Simulation summary

r2SCAN run on (010)-oriented ZnBe2S3 surface (space group Cc) finished: surface energy per unit area = 0.63 J/m^2
r²SCAN+rVV10 run on (112)-oriented Gd3Pd4Si4 surface (space group Immm) finished: surface energy per unit area = 1.63 J/m^2
r2SCAN run on Fe6CoAl (space group R-3m), (32-51) surface finished: surface energy per unit area = 2.60 J/m^2
r2SCAN run on Zr2RuOs (space group Fm-3m), (331) surface finished: surface energy per unit area = 2.57 J/m^2
r²SCAN+rVV10 run on (021)-oriented In15AlSb16 surface (space group Cm) finished: surface energy per unit area = 0.51 J/m^2
r²SCAN+rVV10 run on Zn4TeSe3 (space group R3m), (11-20) surface finished: surface energy per unit area = 0.47 J/m^2
r2SCAN run on (210)-oriented CuPd5S8 surface (space group F-43m) finished: surface energy per unit area = 0.72 J/m^2
r2SCAN run on keutschite (AgCu2AsS4), (110) slab (remark: may be polar) finished: surface energy per unit area = 0.38 J/m^2
r2SCAN run on (30-32)-oriented TiWSi surface (space group P-62m) (remark: perhaps lowered by a distortion) finished: surface energy per unit area = 2.45 J/m^2
r²SCAN+rVV10 run on (01-15)-oriented Na3Ag3W2O6F6 surface (space group R-3) (remark: perhaps lowered by a distortion) finished: surface energy per unit area = 0.70 J/m^2
PBEsol run on Sc4Bi3Te (space group Cmmm), (201) surface finished: surface energy per unit area = 0.50 J/m^2
r²SCAN+rVV10 run on (100)-oriented B1 YN surface finished: surface energy per unit area = 1.33 J/m^2
r2SCAN run on (103)-oriented MgCdGe2P4 surface (space group I-4) finished: surface energy per unit area = 0.84 J/m^2
r2SCAN run on Zr4CuGe (space group I422), (110) surface finished: surface energy per unit area = 1.95 J/m^2
r2SCAN run on (11-1)-oriented Cu19Sn16 surface (space group P1) finished: surface energy per unit area = 0.84 J/m^2
r2SCAN run on (310)-oriented Mg16TeS15 surface (space group I-43m) finished: surface energy per unit area = 0.95 J/m^2
r2SCAN run on (100)-oriented DyPaO4 surface (space group P4/mmm) finished: surface energy per unit area = 1.17 J/m^2
r2SCAN run on (201)-oriented Fe13Ir3 surface (space group P4/mmm) finished: surface energy per unit area = 2.67 J/m^2
r²SCAN+D4 run on Ta (space group Im-3m), (100) surface finished: surface energy per unit area = 2.80 J/m^2 [experimental value: Ta (Im-3m): mean surface energy 2.5 J/m² (solid at melting point)]
r2SCAN run on HeCa3Al2O6 (space group I4/mmm), (101) surface finished: surface energy per unit area = 0.89 J/m^2
r2SCAN run on ZnSnSb2 (space group I-42d), (001) surface finished: surface energy per unit area = 0.61 J/m^2
r2SCAN run on (101)-oriented Hf24Si15Sb surface (space group Imm2) finished: surface energy per unit area = 2.18 J/m^2
r2SCAN run on (110)-oriented Mg4CuIn3 surface (space group P4/mmm) finished: surface energy per unit area = 0.71 J/m^2
PBEsol run on Hf4AuC2N (space group R-3m), (01-15) surface finished: surface energy per unit area = 1.96 J/m^2
PBEsol run on rock-salt YBi (space group Fm-3m), (100) surface finished: surface energy per unit area = 0.58 J/m^2
r2SCAN run on (131)-oriented HfMoTc surface (space group Cmcm) finished: surface energy per unit area = 2.67 J/m^2
r2SCAN run on (010)-oriented CuMgVO4 surface (space group Cmcm) finished: surface energy per unit area = 0.59 J/m^2
r2SCAN run on (10-10)-oriented Nb2W3Mo2 surface (space group R-3m) finished: surface energy per unit area = 3.33 J/m^2
r²SCAN+rVV10 run on (100)-oriented Mg2SnSiP4 surface (space group I-4) finished: surface energy per unit area = 1.16 J/m^2
r²SCAN+rVV10 run on (11-20)-oriented La3Pd2Tl3 surface (space group P-62m) finished: surface energy per unit area = 1.09 J/m^2
r2SCAN run on (150)-oriented NbMoB surface (space group Cmcm) finished: surface energy per unit area = 3.16 J/m^2
r2SCAN run on (112)-oriented tetragonal Nb5Ge3 surface finished: surface energy per unit area = 2.05 J/m^2